| compound | symmetry | case | method | remark | result |
|---|---|---|---|---|---|
| Nb<sub>9</sub>Mo<sub>7</sub> | Pm-3m | vanadium replacing niobium (next to 7 Mo and 1 Nb), 1 in 18 | MACE-MPA-0 (machine-learned potential) | - | substitution energy E<sub>sub</sub> 0.15 eV |
| PbO | P2<sub>1</sub>2<sub>1</sub>2<sub>1</sub> | (010) face, 8.2 Å film | HSE06 | - | VBM depth below vacuum 4.95 eV |
| La<sub>2</sub>VIr<sub>4</sub>Si<sub>3</sub> | P-4m2 | - | r2SCAN | - | lattice parameter a 4.167 Å; lattice constant c 10.22 Å |
| Ti<sub>2</sub>C | P-62m | - | MS-PBEl | - | V/N 11.7 Å³ per atom |
| ordered Hg<sub>0.5</sub>Zn<sub>0.5</sub>O | R-3m | - | MACE-MPA-0+D3(BJ) (machine-learned potential) | - | V/N 13.8 Å³ per atom |
| BaSr<sub>2</sub>Mg<sub>2</sub>In<sub>2</sub> | R-3m | - | AM05 | - | calculated bandgap energy 0.00 eV |
| VMnRuCo | F-43m | (110) face, 8.2 Å film | r2SCAN+rVV10 | doubtful | magnetization M 1.07 Bohr magnetons per atom |
| ordered Ge<sub>0.125</sub>Si<sub>0.875</sub> | C2/m | - | AM05 | - | electronic density of states near the Fermi level (within about 0.4 eV) 0.467 states/eV per atom |
| La<sub>2</sub>Ir<sub>4</sub>AlSn<sub>3</sub> | P-4m2 | neutral H<sub>i</sub> center, 30-atom cell | PBEsol | - | electronic density of states near the Fermi level (within about 0.4 eV) 0.573 states/eV per atom |
| Ba2Pd6AlB | C2/m | neutral Pd vacancy, 30-atom cell | r2SCAN | - | maximum host-atom displacement 0.263 Å |
| Ba<sub>2</sub>PtSi | Amm2 | Cs<sub>Ba</sub> center (next to 6 Ba, 3 Pt and 4 Si), 1 in 16 | HSE06 | - | electronic density of states near the Fermi level (within about 0.4 eV) 0.427 states/eV per atom |
| HfCuGeSi | P4/nmm | (100) face, 11.1 Å film | r2SCAN | - | surface energy σ 1.91 J/m^2 |